With r2SCAN on r2SCAN+rVV10 geometries, we obtain for intact adsorbed iPrOH on bare monoclinic HfO2(-111) (coverage 0.76 per nm²) a shift of the vacuum level by the adsorbate (relative to the adsorbate-free surface) of -0.54 eV. Calculations on L21 ScCu2In (r2SCAN-optimized geometry) with r2SCAN meta-GGA yield a product ρλ of resistivity and mean free path (constant mean free path) of 13.5 ×10⁻¹⁶ Ω m². With r2SCAN meta-GGA, we obtain for F on O's site in a stack of amorphous HfO2 and amorphous SiO2 between TiN(001) electrodes with 1.7 more O per nm² (interface 2 (with the amorphous SiO2), 2.1 Å from the electrode's outermost plane, site with 1 Si + 1 Ti neighbours, 8.6×10¹³ per cm²) (remark: one site in one model; not checked against measurements) a formation energy at the electrode's Fermi level (against F2 molecules and O2 molecules) of -0.16 eV. With r2SCAN+rVV10, we obtain for Ti(OMe)4 adsorbed on TiN(111), with a full layer of NH in the places of the next N (undissociated, 1.08 molecules/nm²) (remark: an idealized termination) a deformation energy of the surface of 0.02 eV, a deformation energy of the adsorbate of 0.02 eV, an interaction energy of the deformed adsorbate and surface of -0.72 eV and a nonlocal dispersion term of the adsorption energy of -0.48 eV. Calculations on F⁻-induced Ge–Si bond scission in the SiGe model cluster GeH(SiH3)2-SiH3 in water (3 additional explicit water molecules, 1 M etchant, direct pathway without adduct formation) with ωB97M-V/SMD//B3LYP-D4 (remark: this method missed its lab check) yield a Gibbs energy of the reactant complex relative to the separated reactants (25 °C) of 35.4 kJ/mol, a Gibbs energy of the first transition state relative to the separated reactants (Ge-F forms, Ge-O forms and Ge-Si breaks, 25 °C) of 173.3 kJ/mol, a Gibbs energy of the intermediate relative to the separated reactants (with the bond broken and a new group on the center, 25 °C) of 168.7 kJ/mol, a Gibbs energy of the second transition state relative to the separated reactants (H transfer, 25 °C) of 173.5 kJ/mol and a Gibbs energy of the product complex relative to the separated reactants (25 °C) of 57.9 kJ/mol. With r2SCAN on HSE06 geometries, we obtain for N on O's site in HfSiO4 [I41/amd] (charge +2, spin 1/2, about C1 symmetry, nucleus: Hf with 8 O at 2.03 to 2.49 Å, 3.4 Å from the atom with the most spin) (remark: a lower, rearranged state exists; the isotropic part lacks core polarization) an isotropic ¹⁷⁷Hf hyperfine coupling a of 5.46 MHz and an axial ¹⁷⁷Hf hyperfine coupling b (A∥ = a + 2b) of 1.04 MHz. Calculations on the gas-phase ion-pair formation e⁻ + PbMe2 → PbMe⁺ + CH3⁻ + e⁻ with r2SCAN-D4//ωB97X-D3(BJ) (remark: not checked against measurements) yield a thermochemical threshold energy at 0 K of 8.67 eV. With DD-RSH-CAM, we obtain for an indium-on-silicon substitution (In_Si) in alpha-silicon nitride (substitutional on Wyckoff letter c (multiplicity 6), nitrogen coordination number 4, mean neighbour distance 1.74 Å) a distance from the In atom to its nearest neighbour, N (charge -3) of 2.24 Å and a displacement of the In atom from the lattice site (charge -3) of 1.96 Å. Calculations on a defect pair of a chlorine-on-sulfur substitution and a nitrogen-on-sulfur substitution (Cl_S–N_S) in tungstenite (tungsten disulphide) [P6_3/mmc, hexagonal] (2H, expt. lattice, q = 0, defect point group C_3v) with r2SCAN meta-GGA yield a mean distance from N to 3 W neighbours (for the defect's N) of 1.998 Å and a net spin moment of 0 μB. Calculations on Ta on Zr's site in monoclinic ZrO2 [P21/c] (charge +1, atom: Zr with 7 O at 2.05 to 2.25 Å, 3.9 Å from the defect) with PBEsol ΔSCF on r2SCAN geometries (remark: such values missed their lab check, which had only other elements) yield a core-level Zr 3d binding-energy shift (relative to the perfect crystal) of 0.24 eV. Calculations on the reaction Sc(CH3NCH2)(N(CH3)2)* → Sc(N(CH3)2)* + CH3NCH2* on Al/Sc-terminated Al3Sc(111) with harmonic transition-state theory on RPBE//rev-vdW-DF2 yield a log10 of the forward rate constant in s⁻¹ (200 °C) of 1.6, a log10 of the forward rate constant in s⁻¹ (300 °C) of 3.6, a log10 of the forward rate constant in s⁻¹ (400 °C) of 4.9 and a log10 of the backward rate constant in s⁻¹ (300 °C, per site at unit coverages) of 6.1. Calculations on the reaction Ni(iPr-dad)* → Ni(CH3CH(CH3)NCHCNCH(CH3)CH3)* + H* on Si-terminated NiSi2(111) (iPr-dad: 1,4-diisopropyl-1,4-diazabutadiene) with harmonic transition-state theory on RPBE//rev-vdW-DF2 yield a log10 of the forward rate constant in s⁻¹ (200 °C) of 7.8, a log10 of the forward rate constant in s⁻¹ (300 °C) of 8.9, a log10 of the forward rate constant in s⁻¹ (400 °C) of 9.6 and a log10 of the backward rate constant in s⁻¹ (300 °C, per site at unit coverages) of 7.7. Calculations on the reaction C2H5* → C2H5(g) (desorption of a radical) at a surface N atom on GaN(000-1) with H background coverage around the reaction site (θ_H = 0.75 ML, neighbouring N site occupied by H, cell area 1.05 nm²) with HSE06-D3(BJ)//r2SCAN+rVV10 (remark: not checked against measurements) yield a desorption energy of 3.90 eV. Calculations on an O atom (neighbours Zn at 1.89 Å (which has 4 O), In at 2.07 Å (3 O), In at 2.15 Å (5 O); 2.95 Å from the defect) at an O vacancy holding one H (charge 0; as H on metal; the missing O was bonded to 2 In, 1 Ga and 1 Zn; nearest metals Zn at 2.0 Å, Ga at 2.2 Å, In at 2.6 Å, In at 2.9 Å and Ga at 3.2 Å) in amorphous InGaZnO4 with a low mass density of 4.75 g cm⁻³ with r2SCAN meta-GGA (remark: not checked against measurements; a learned potential made the glass; this form is never the stable one in HSE06) yield an isotropic ¹⁷O hyperfine coupling of -65.0 MHz, a principal ¹⁷O hyperfine value (smallest in size) of -49.2 MHz, a principal ¹⁷O hyperfine value (middle in size) of -50.0 MHz and a principal ¹⁷O hyperfine value (largest in size) of -95.8 MHz. With r2SCAN meta-GGA, we obtain for tetragonal (P42/nmc) Hf0.5Zr0.5O2 with Ga on 3.12% of the cation sites and Ta on 3.12% of the cation sites (stress-free, one quasi-random Hf15Zr15GaTaO64 cell) (remark: not checked against measurements) a mean optical permittivity of 4.90. With rev-vdW-DF2, we obtain for the reaction cyclo[CH(O)CH2CH2CHCHCH2CH2CH]* + O* → cyclo[CCH2CH2CH(O)CHCH2CH2CH]* + OH* on Ru(0001) (remark: not checked against measurements) a reaction energy (each species adsorbed separately) of 0.27 eV. With optB88-vdW//r2SCAN+rVV10, we obtain for the reaction Hf(NEtMe)4 → C12H31HfN4* + H* (by C-H scission; Hf(NEtMe)4 = tetrakis(ethylmethylamido)hafnium) at a full inhibitor layer of bis(dimethylamino)dimethylsilane (bound by SiMe2(NMe2)2 → SiC4H12N* + C2H6N*; 1.3 per nm²), less one molecule per cell, on bare W(110) (1.48 nm² cell) (remark: not checked against measurements) a transition-state energy (relative to the separated reactants) of -1.42 eV, an activation barrier (from the adsorbed state) of 0.43 eV, a shift of the transition-state energy by the inhibitor (inhibited less uninhibited surface, each at its best site) of 1.30 eV and a reaction energy (from the separated reactants to the adsorbed products) of -2.42 eV. Calculations on the band of the rock of SiH3 bonded to Si (2 modes per cell) at the reacting site after the step SiH4(g) → SiH3* + H* (at the two atoms of one dimer (bare Si and bare Si)) on bare silicon (001) surface with a 2×1 reconstruction (slab model with a cell area of 2.4 nm²) with r2SCAN+rVV10 (remark: the product may have lower forms) yield a harmonic wavenumber (intensity-weighted mean) of 522 cm-1 and a harmonic wavenumber with D in place of H of 413 cm-1. With r2SCAN on HSE06 geometries, we obtain for F on O's site next to interstitial H in HfZrO4 [Pc] (polar orthorhombic phase, Hf and Zr in alternate (001) planes, charge -1, spin 1/2, on the O site with 1 Hf and 2 Zr at a mean 2.11 Å, about C1 symmetry, nucleus: F with 2 Hf at 2.08 to 2.68 Å, 1 H at 2.10 Å, 2 Zr at 2.15 to 2.50 Å and 1 O at 2.38 Å, part of the defect, 2.15 Å from the atom with the most spin) (remark: this charge is never the stable one) a net spin on the atom (in its Voronoi cell) of 0.040 electrons. With LAK ΔSCF on r2SCAN geometries, we obtain for an O atom (neighbours Zn at 1.99 Å (which has 3 O), Zn at 2.02 Å (4 O), In at 2.13 Å (6 O), In at 2.30 Å (6 O)) in amorphous indium zinc oxide with an atomic In:Zn ratio of 1:3 (undefected host, quenched structure no. 4) (remark: not checked against measurements; a learned potential made the glass) a core-level O 1s binding-energy shift (relative to its element's mean in the defect-free film) of 0.41 eV. Calculations on gaseous ZrCl4(NMe3) (name: tetrachloro(trimethylamine)zirconium) with ωB97X-D3(BJ) yield a Zr-Cl distance (center to ligand) of 2.352 Å, a Zr-N distance of 2.470 Å, a smallest Cl-Zr-Cl angle of 96 degrees, a largest Cl-Zr-Cl angle of 119 degrees, a smallest Cl-Zr-N angle of 84 degrees and a largest Cl-Zr-N angle of 180 degrees. Calculations on tricarbonyl(1,3-cyclohexadiene)ruthenium adsorbed on a full inhibitor layer of butylphosphonic acid (bound by BuPO3H2 + OH* → PC4H10O3* + H2O; 3.4 per nm²) on non-crystalline SiO2 with 4.1 surface OH groups per square nanometer (1.45 nm² periodic slab model) with transition-state theory on optB88-vdW//r2SCAN+rVV10 (remark: not checked against measurements; one patch of a glass that a learned potential made; the slab has a lower form; with estimated vibrations) yield a Arrhenius activation energy of molecular desorption (250 °C) of 0.77 eV, a log10 of the rate constant of molecular desorption in s⁻¹ (150 °C) of 8.8, a log10 of the rate constant of molecular desorption in s⁻¹ (250 °C) of 10.6 and a log10 of the rate constant of molecular desorption in s⁻¹ (350 °C) of 11.8. Calculations on gaseous NbOCl3 (N2 bath gas at 100 Pa, reactant at 10 Pa) with unimolecular rate theory on CCSD(T)//PBE0-D3(BJ) (remark: the same calculation in ωB97M-V missed its lab check on main-group rates) yield a log10 of an upper bound on the total one-step unimolecular decomposition rate in s⁻¹ (100 °C) of -42.4, a log10 of an upper bound on the total one-step unimolecular decomposition rate in s⁻¹ (200 °C) of -30.1, a log10 of an upper bound on the total one-step unimolecular decomposition rate in s⁻¹ (300 °C) of -22.3 and a log10 of an upper bound on the total one-step unimolecular decomposition rate in s⁻¹ (400 °C) of -16.9. With PBE0-D3(BJ)//ωB97X-D3(BJ), we obtain for the gas-phase dissociative ionization e⁻ + LaH(vinyl)2 → LaH(vinyl)⁺ + C2H3 + 2 e⁻ (remark: not checked against measurements) a thermochemical threshold energy at 0 K of 8.46 eV. Calculations on the reaction O-H* + HfCl4 → O-HfCl3* + HCl (first ligand exchange) on hydroxylated MgO (111) surface carrying 13.1 bridging OH per square nanometre (0.91 nm² simulation cell) with transition-state theory on HSE06-D3(BJ)//r2SCAN+rVV10 (remark: r2SCAN+rVV10 missed its lab check on barriers) yield a log10 of the rate constant of crossing the barrier in s⁻¹ (from the adsorbed state, 100 °C) of 7.3, a log10 of the rate constant of crossing the barrier in s⁻¹ (from the adsorbed state, 200 °C) of 8.5, a log10 of the rate constant of crossing the barrier in s⁻¹ (from the adsorbed state, 300 °C) of 9.3 and a log10 of the rate constant of crossing the barrier in s⁻¹ (from the adsorbed state, 400 °C) of 9.9. Calculations on a C atom (in C12H33HfN4; bonded to 3 H and C; 3.8 Å above the adsorbate-free surface's top heavy atom; one of 3 alike) of reacted Hf(NEtMe)4 (turned into C12H33HfN4 (with H from the slab, on O)) on non-crystalline Al2O3 carrying 7.2 OH per nm² of surface (surface coverage 0.45 nm⁻²) with r2SCAN on r2SCAN+rVV10 geometries (remark: one small patch, and a learned potential made the glass; the surface is metastable, as it has a lower form; other products may be lower) yield a Bader charge of C (ground state) of -0.03 e, a Bader charge of C (with the core hole, counting its charge) of -1.12 e, an adsorbate's gain of Bader electrons with the core hole (which overstates the charge transfer) of 0.05 and a range of the initial-state C 1s shifts over the like atoms (highest less lowest) of 0.13 eV. With r2SCAN meta-GGA, we obtain for a hafnium-on-boron substitution (Hf_B) in zinc blende boron arsenide (q = +1, with off-site relaxation of the hafnium atom) an on-site force constant of Hf (softest direction) of 6.2 eV/Å², an on-site force constant of Hf (intermediate direction) of 27.0 eV/Å² and an on-site force constant of Hf (stiffest direction) of 27.0 eV/Å². Calculations on the cleavage of the Si–N bond of the silicon nitride cluster model SiF3-NHSiH3 by H3PO4 in aqueous solution (3 additional explicit water molecules, 1 M etchant, associative pathway, not the lowest path found) with LC-ωPBE-D3(BJ)/SMD//B3LYP-D4 (remark: this method missed its lab check; rough, as a constrained structure stands in for a saddle; ωB97M-V's Si-N barriers are far below those from measured etch rates) yield a Gibbs energy barrier at 25 °C (largest rise from the reactants or any minimum reached first) of 55.6 kJ/mol. Calculations on (1,3-cyclohexadiene)(p-cymene)ruthenium adsorbed on amorphous TiO2 with 4.1 OH per nm² (1.46 nm² cell, gas at 10 Pa) with transition-state theory on r2SCAN+rVV10 (remark: not checked against measurements; one patch of a glass that a learned potential made) yield a log10 of the equilibrium fractional coverage by the intact molecule, ignoring reactions (250 °C) of -3.3. Calculations on gaseous AsCl2(SH) (name: dichloro(sulfanyl)arsine) with ωB97M-V//ωB97X-D3(BJ) yield a As 4p share of the extra electron's orbital in the relaxed anion of 69 %, a S 3p share of the extra electron's orbital in the relaxed anion of 16 %, a Cl 3p share of the extra electron's orbital in the relaxed anion of 12 % and a root-mean-square radius of the extra electron's orbital in the relaxed anion of 1.9 Å. Calculations on B at the Ir(111)/β-Si3N4(0001) coincidence interface (interfacial solute density of one atom per 1.60 nm², 25:3 surface cells in coincidence at 30°, Si3N4 side strained by 3.2% and 3.2%) with r2SCAN meta-GGA (remark: this method missed its lab check; an idealized interface, with no sites tried inside the Si3N4; the fracture surfaces are metastable; may not be fully relaxed) yield a Rice-Wang change in the work of separation per solute atom (negative if embrittling) (solute on the Ir fracture surface) of 1.28 eV and a change in the work of separation per area (solute on the Ir fracture surface) of 0.13 J/m². Calculations on polar Pca2₁ ZrO2 containing Pb on 3.12% of cation sites together with compensating O-site vacancies on 1.56% of O sites (0 GPa, Zr31PbO63 quasirandom supercell, single configuration) with HSE06 hybrid DFT yield a mean static permittivity (at fixed strain) of 25.4, a static permittivity along the long axis a (at fixed strain) of 21.7, a static permittivity along b (at fixed strain) of 26.6 and a static permittivity along the polar axis c (at fixed strain) of 27.7.